[PBEsol] AuMgPdZn (F-43m, #216) (remark: without LO-TO splitting): highest Γ-point phonon frequency = 274 cm⁻¹
[r2SCAN] Cl4Cs2F2Ge (I4/mmm, #139), P = 4 GPa (remark: without LO-TO splitting): highest Γ-point phonon frequency = 568 cm⁻¹